First-principles data

Calculations on hexagonal Gd2O2S (+1.5% equibiaxial strain in (11-20)) with PBEsol yield a magnetic moment of 2.80 μB per atom.